First-principles data

Compound; Case; Method; Remark; Specific resistance added to the clean boundary's [fΩ m²]; Specific resistance [fΩ m²]; Mean electron reflection probability [%]; Landauer conductance per area [×10¹⁵ S/m²]
Ti at the (10-13)[1-210] symmetric tilt grain boundary in hcp Ru; substituting for Ru, 1.5 solute atoms per nm²; PBEsol + Landauer transport; "the same calculation in r2SCAN missed its lab check on pure metals' clean boundaries; may not be converged"; 0.072; 0.392; 40.7; 1.039
B impurity in a Σ7 [1̄11](321) symmetric tilt boundary of BCC Mo; interstitial solute, areal density 2.69 nm⁻²; LAK + Landauer transport; "the same calculation in r2SCAN missed its lab check on pure metals' clean boundaries; the solute changed the boundary's structure; may not be converged"; 0.098; 0.899; 50.7; 0.5643
CsCl-type RuAl Σ3 (112)[11̄0] symmetric tilt boundary with Ni replacing Ru; solute coverage 2.29 atoms/nm²; LAK + Landauer transport; "the same calculation in r2SCAN missed its lab check on pure metals' clean boundaries; the solute hardly binds there; the solute's site lies off the boundary plane; may not be converged"; 0.184; 0.881; 54.6; 0.6199
B at the Σ11 [11̄0] symmetric tilt grain boundary with (113) boundary plane in fcc Cu; interstitial solute, areal density 3.14 nm⁻²; r²SCAN + Landauer transport; "this method missed its lab check on pure metals' clean boundaries; may not be converged"; 0.211; 0.276; 23.8; 0.8644